Calculated properties

BiSnInSr in Pmmm, orthorhombic by r2SCAN+rVV10 -> mean energy of the filled tin 5p states measured from the Fermi level -2.37 eV, occupation n_6s per Bi atom 1.8, mean energy of the filled bismuth 6s states measured from the Fermi level -10.88 eV, occupation n_6p per Bi atom 3.5, mean energy of the filled bismuth 6p states measured from the Fermi level -2.49 eV